rutile GeO2 (P42/mnm) doped with Hf on 6.25% of the Ge sites (2.2×10²¹ cm⁻³), regularly spaced neutral dopants, constrained to the pristine r2SCAN cell, no SO coupling | DFT (r2SCAN) (remark: not checked against measurements) | dopant scattering potential for electrons (rms matrix element times cell volume, between states 0.90 Å⁻¹ apart and 1.89 eV from the band edge): 19 eV Å³
BP (F-43m) with Ge on 1.56% of the B sites (6.7×10²⁰ cm⁻³), periodic array of neutral dopants, at the undoped r2SCAN lattice, no spin-orbit coupling | LAK on r2SCAN geometries (remark: not checked against measurements) | dopant scattering potential for electrons (rms matrix element times cell volume, between states 0.69 Å⁻¹ apart and 0.04 eV from the band edge): 10 eV Å³